Simulation summary

When CO2 [Pa-3] is calculated with GGA-PBEsol (remark: doubtful: it includes the strain energy of another functional's geometry), the relative energy E_rel (reference: P42/mnm structure) is -6.02 meV atom⁻¹.
We ran optB88-vdW on CSe₂ [Cmce] (remark: doubtful: it relaxed to a cell whose proportions differ from the given one's by over 8%) and found that its relative energy E_rel (reference: P42/mnm structure) is -25.25 meV atom⁻¹.